TiTaSe4 [P2/m] | r²SCAN+rVV10 | quadrupole coupling size (Ta) 1181 MHz | highest NQR line (Ta) 251 MHz
BeKP [C2/m] | DFT-r2SCAN | quadrupole coupling size (Be) 1.15 MHz | highest NQR line (Be) 0.582 MHz | field gradient Vzz (P) 2.34 ×10²¹ V/m² | field gradient's asymmetry (P) 0.11